r2SCAN meta-GGA run on Hf2TiRhIr2BiSb2 (space group I-4m2) finished: density = 12.03 g/cm³, energy above competing phases = 29 meV/atom, cohesive energy = 5.82 eV/atom
r2SCAN+rVV10 run on elpasolite K2NaAlH6 finished: density = 1.74 g/cm³, energy above competing phases = -38 meV/atom, cohesive energy = 2.43 eV/atom